DFT results

compound & symmetry & system & method & remark & result & measured \\
\hline
rhombohedral Sb₂Se₂Te & R3m & selenium-site germanium (Ge_Se) (6-fold site), 1 in 14 & HSE06+D3(BJ) & - & computed largest spacing between adjacent energy levels near the Fermi level 0.541 eV; computed gap between the highest occupied and lowest unoccupied levels 0.000 eV & - \\
trigonal Rb₂KRhCl₆ & P3̄m1 & - & r2SCAN+rVV10+SOC & - & ΔH_f -1.77 eV atom⁻¹ & - \\
Sr2Zn6Sn3 & P31m & neutral Sr-on-Sn antisite, 33-atom cell, from the pure elements & PBEsol & - & E_f 1.06 eV & - \\
cubic Cs₂KCrBr₆ & Fm3̄m & (110) facet, 7.9 Å film & PBEsol & - & ionisation energy 5.22 eV & - \\
LaYRhCu & F-43m & (110) surface, 9.9 Å film & PBEsol & doubtful & near-Fermi-level density of states (DOS, window half-width ≈ 0.2 eV) 0.874 states/eV per atom & - \\
SiAs & - & neutral silicon-site vacancy (V_Si) (site 2 of 3) in a sheet, 36-atom cell, As-rich & PET-OMAD-S (machine-learned potential) & - & E_f 1.77 eV & - \\
orthorhombic Ga₂Al₃As₄Sb & Imm2 & (010) facet, 8.2 Å film & LDA & doubtful: it includes the strain energy of another functional's geometry & surface energy 0.81 J/m² & - \\
monoclinic Al₃GaSe₆ & Cm & - & PBEsol+D3(BJ) & - & hole conductivity effective mass (directional harmonic mean) 0.533 m0 & - \\
SrCo2GeP & I4mm & - & r2SCAN & - & a-axis length 3.772 Å; unit cell dimension c 12.04 Å & - \\
tetragonal TaRu₃Al₂ & P4/mmm & (110) facet, 4.3 Å film & HSE06 & - & computed energy band gap 0.00 eV & - \\
hexagonal BaGa₄O₇ & P6₃/m & - & r2SCAN-L & - & volume per atom 12.9 Å³/atom & - \\
monoclinic Pd₃Pt₅Si₂Ge₆ & Pm & neutral platinum-site vacancy (V_Pt) (next to 4 Ge, 2 Pd, 2 Pt and 2 Si), 32-atom cell & r2SCAN & - & mean outward relaxation of the nearest neighbours around the defect -0.075 Å; largest host-atom relaxation distance 0.218 Å & - \\
monoclinic TiNb₂WC₂ & Pm & carbon-site oxygen (O_C) (next to 5 Nb and 1 Ti), 1 in 8 & HSE06 & doubtful: it includes the strain energy of another functional's geometry & energy of substitution -2.38 eV & - \\
hexagonal Sc₃RuAl₃Sn₂ & P6̄2m & (101̄0) facet, 12.0 Å film & r2SCAN & - & vacuum work function 3.54 eV & - \\
monoclinic Ga₂Al₂PSb₃ & Cm & (010) facet, 10.5 Å film & PBEsol & - & surface energy 0.60 J/m² & - \\
Sr3TiRuO7 & I4mm & - & EV93 & doubtful & degree of spin polarisation around E_F -1.20 % & - \\
cubic UB₁₂ & Fm3̄m & (001) facet, 7.4 Å film & r2SCAN & - & average nearest-neighbor distance 1.746 Å; film thickness (nucleus to nucleus) 5.908 Å; minimum interatomic distance 1.624 Å & - \\
trirutile NiTa₂O₆ & - & nickel-site germanium (Ge_Ni), 1 in 4 & PBEsol & doubtful: the moment doesn't fit the electron count, so bands are partly filled on this k-mesh & net magnetic moment of the simulation cell (spin only) 4.462 μB; largest single-site spin moment (m_max) 1.384 μB & - \\
cubic ZrCo₄Au & F4̄3m & neutral cobalt antisite on the gold site (Co_Au), 24-atom cell & PBEsol+DMFT & - & highest long-lived on-site d-electron moment in the paramagnetic (PM) phase 1.656 μB; instantaneous d-shell moment (maximum over sites) 1.888 μB & - \\
cubic SrCu₇O₁₂ & Im3̄ & copper-site iron (Fe_Cu) (4-fold site), 1 in 14 & PBEsol & - & near-Fermi-level density of states (DOS, window half-width ≈ 0.4 eV) 0.531 states/eV per atom; degree of spin polarisation around E_F -0.08 %; net magnetic moment of the simulation cell (spin only) 3.434 μB; largest single-site spin moment (m_max) 2.779 μB & - \\
tetragonal TiSiC₂ & P4̄m2 & (100) facet, 4.8 Å film & PBEsol & - & vacuum work function 4.40 eV & - \\
hexagonal MnFe₆Ga & P6̄m2 & neutral iron-site vacancy (V_Fe) (site 2 of 2), 24-atom cell & r2SCAN & - & near-Fermi-level density of states (DOS, window half-width ≈ 0.4 eV) 0.666 states/eV per atom; degree of spin polarisation around E_F -50.49 %; net magnetic moment of the simulation cell (spin only) 57.3 μB; largest single-site spin moment (m_max) 3.914 μB & - \\
Al & R-3m & (10-10) surface, 10.7 Å film & MEAM (force field) & - & surface energy 0.75 J/m² & Al (Fm-3m): mean surface energy = 0.98 J/m² \\
triclinic Ba₈IrO₂ & P1̄ & neutral barium-site vacancy (V_Ba) (4-fold site), 33-atom cell & HSE06 & - & near-Fermi-level density of states (DOS, window half-width ≈ 0.4 eV) 0.702 states/eV per atom & - \\